First-principles data

## gaseous Si(OiPr)4
PBE0-D3(BJ) results
Si-O distance (centre to ligand): 1.626 Å
intrinsic atomic orbital charge on the central Si: 1.80 e
Bader charge on the central Si: 3.27 e

## α-cristobalite SiO2(101) with 4.9 Q³ silanols/nm², C atom (in a molecule with no bond to the surface; bonded to H, O and C) of intact adsorbed MeCHO, coverage 0.61 × 10¹⁴ cm⁻²
HSE06 ΔSCF on r2SCAN+rVV10 geometries results
remark: not checked against measurements; at best metastable, as a reacted form is lower; less sure, as electrons probably drifted into a level that the hole pulls down
core-level C 1s binding-energy shift (relative to C bonded to H, O and C in gaseous MeCHO): 0.35 eV

## chlorinated monoclinic HfO2(-111), with 9.2 Cl per nm², reaction Hf(OCH3)2* + Cl* + CH3OH(g) → Hf(OCH3)3* + HCl(g) at a top Hf atom (originally bonded to 4 O and 3 Cl), 1.31 nm² cell
ωB97M-V//r2SCAN+rVV10 results
remark: not checked against measurements; includes the strain of a crowded layer; may include a rearrangement of the surface
reaction energy of the ligand's uptake: -0.10 eV

## gaseous GeOBr2, name: dibromooxogermanium
ωB97M-V//ωB97X-D3(BJ) results
vertical ionization energy: 10.45 eV

## bond-breaking step Si2H6* → SiH3SiH2* + hydrogen adatom on molybdenum (110) with a preadsorbed (CH3)3CN density of 1.7 nm⁻², surface cell area 1.75 nm²
harmonic transition-state theory on r2SCAN+rVV10//rev-vdW-DF2 results
remark: the same calculation in rev-vdW-DF2 missed its lab check on clean surfaces' barriers; an adsorbed state may be short-lived; only a state on top of the layer, and a chemisorbed one may have been missed; it may split as it lands; the saddle is mainly another motion than the bond's breaking
log10 of the forward rate constant in s⁻¹ (200 °C): 11.7
log10 of the forward rate constant in s⁻¹ (300 °C): 11.7
log10 of the forward rate constant in s⁻¹ (400 °C): 11.6

## substitutional N at the O site in a-InGaZnO with In:Ga:Zn = 10:1:1, O site originally coordinated by two Ga at 1.84 and 1.86 Å and one Zn at 1.94 Å
r2SCAN results
remark: a learned potential made the glass; not checked against measurements, and a related check on crystals missed; the RPA puts such levels lower in energy; one site in one model; includes a lasting rearrangement of the glass
transition level below conduction band (+1/-1): -0.15 eV

## a-In-Zn-O (cation ratio In:Zn = 1:1), In atom (with a share of the trapped electrons; neighbours O at 2.25, 2.26, 2.31, 2.33 and 2.50 Å; nearest metal Zn at 3.04 Å; 2.6 Å from the defect) at interstitial H (charge -1; as a hydroxyl; nearest metals In at 2.6 Å, Zn at 2.6 Å, In at 2.6 Å, Zn at 2.7 Å and In at 2.9 Å)
LAK ΔSCF on r2SCAN geometries results
remark: not checked against measurements; a learned potential made the glass; it may ionize in a larger cell; metals trap two of the electrons, and in HSE06 such forms are almost never as stable as charge +1; without the cell's charged background, about 0.2 eV higher per unit of positive charge
core-level In 3d binding-energy shift (relative to its element's mean in the defect-free film): -0.31 eV

## HfO2 on In-terminated InAs(001), Hf atom (bonded to 5 O at 1.94 to 2.11 Å; 2.0 Å into the amorphous HfO2 from the interface) in a stack
HSE06 results
remark: one small model of the interface
intrinsic-atomic-orbital (IAO) charge of Hf (ground state): 1.53 e

## dissociation of adsorbed CH2C(CH2)OH into adsorbed CH2C(CH)OH and H on Ir(111)
harmonic transition-state theory on r2SCAN+rVV10//rev-vdW-DF2 results
remark: the same calculation in rev-vdW-DF2 missed its lab check on barriers
log10 of the forward rate constant in s⁻¹ (200 °C): 8.1
log10 of the forward rate constant in s⁻¹ (300 °C): 8.9
log10 of the forward rate constant in s⁻¹ (400 °C): 9.5
log10 of the backward rate constant in s⁻¹ (300 °C, per site at unit coverages): 6.9

## SiClI2 on Si/Ti-terminated Ti5Si3(0001)
rev-vdW-DF2 results
remark: this method missed its lab check; the program warned about an electronic state; some starts fell apart, so it may be short-lived
formation energy (against HCl(g), SiH4(g), HI(g) and H2(g)): -5.40 eV

## amorphous multicomponent oxide with In, Ga and Zn cations in a mole ratio of 1:2:1, O atom (bonded to 1 In and 2 Ga at 1.81 to 2.13 Å), no defects, quench #1
LAK on r2SCAN geometries results
remark: such values missed their lab check; a learned potential made the glass; the sign means little, as η is near 1
quadrupole coupling C_Q of ¹⁷O: 4.94 MHz

## an N dangling bond (backed by two Si) near the interface of Si3N4 on the polar faces of GaN, 3.3 Å into the amorphous Si3N4 from interface 1, the Ga face, (0001), of GaN against Si3N4
HSE06 results
remark: one site in one model; one charge is only metastable; the glass itself may hold the carrier; this method missed its lab check; includes rebonding
mass-weighted displacement ΔQ between the charge states (+1/0): 5.3 amu^½ Å

## niobium–osmium neutral-atom pair in isolation, lowest state identified, spin-unrestricted SCF
scalar-relativistic LDA results
remark: unlike r2SCAN's
net number of unpaired spins (0.8 Å apart): 1

## HCl on an initially clean (100) surface of TiC, coverage 0.82 per nm², reacted: split into Cl (on Ti) and H (on C), 1 Cl-H bond opened
vdW-DF2 results
remark: the same calculation in r2SCAN+rVV10 missed its lab check
reactive adsorption energy from the gas (negative if exothermic): -1.80 eV

## α-Ga2O3 [R-3c], Li(i)
DD-RSH-CAM + a hydrogenic model with r2SCAN's band mass results
remark: a lower state may be missing; the host's gap may be too wide; this method missed its lab check
transition level above valence band (+1/0): 5.87 eV
transition level below conduction band (+1/0): 0.02 eV

## clean NiSi(010) slab (Miller indices referred to the Pnma cell with b shortest), Br atom (bonded to Si of the surface) of reacted SiBr4 (split into Br3Si (on Ni and Si) and Br (on Si)), coverage 0.89 × 10¹⁴ cm⁻²
r2SCAN on r2SCAN+rVV10 geometries results
remark: the thin slab distorts; the surface is metastable, as it has a lower form; other products may be lower
Bader charge of Br (ground state): -0.67 e
Bader charge of Br (with the core hole, counting its charge): -0.04 e
adsorbate's gain of Bader electrons with the core hole (which overstates the charge transfer): 0.47